Simulation summary

Formula	Space group	Functional	Average volume per atom [Å^3/atom]
orthorhombic Cd5 Mg1 Te6	C222	PET-OMAD-S (machine-learned potential)	34.1
tetragonal Ba1 Ir1 Pd1 Si2	I4̄m2	r2SCAN	21.2
rhombohedral Na4 Sb2 Zn1	R3̄m	PBEsol	31.6
ZnGa2SiO6	P-6m2	rev-vdW-DF2	10.7